Simulation summary

## orthorhombic Cr₂RhPt (Cmmm)
r²SCAN results
remark: not the ground state; doubtful
density of states within about 0.2 eV of the Fermi level: 1.090 states/eV per atom
mean Fermi velocity: 3.108 10⁵ m/s
shear modulus (Hill average): 167.3 GPa
Young's modulus (Hill average): 421.2 GPa
Poisson's ratio (Hill average): 0.259
longitudinal speed of sound in a polycrystal: 6.316 km/s